- ScAgCr2O8 (I-4m2), neutral oxygen vacancy (2-fold site), periodic cell with 36 atoms: PBEsol+DMFT largest screened d-shell local moment in the paramagnetic phase 1.505 μ_B, maximum equal-time d-shell moment 2.101 μ_B
- IrAl3 (Cmcm), (001) surface, 8.4 Å film: MS-B86bl density of electronic states g(E) within roughly 0.2 eV on either side of the Fermi level 0.377 states/eV per atom